Q: What does r²SCAN+D4 give for Ca<sub>8</sub>N<sub>2</sub>P<sub>2</sub>TeSe (Amm2, #38) (remark: doubtful: it includes the strain energy of another functional's geometry)?
A: The ΔE<sub>mix</sub> vs. Cmcm Ca<sub>4</sub>NPTe and Cmcm Ca<sub>4</sub>NPSe is 2.707 meV per atom.